Calculated properties

| crystal | case | functional | length of the Si-N bond anchoring it to the surface prior to recoil [angstrom] | mean d_Si-O to the surface prior to the kick [angstrom] | length of the O-Si bond anchoring it to the surface prior to recoil [angstrom] | intragroup Si-O bond length before the kick [angstrom] | Q_Bader(group) before recoil [e] | Bader charge on the kicked Si atom before the kick [e] |
|---|---|---|---|---|---|---|---|---|
| initially bare β-Si3N4(10-10), then modified (2 N replaced by 3 O: 3.0 per nm²) | recoil ejection of SiO from the surface, kick along the outward normal to the group SiO as a whole with ligands that it shared with its neighbours, which has 1 Si-N, 2 Si-O and 1 O-Si bonds to the surface and whose Si lies 1.04 Å below the highest atom, 1.32 nm² cell at 0 K | r²SCAN | 1.74 | 1.70 | 1.62 | 1.65 | 1.53 | 3.16 |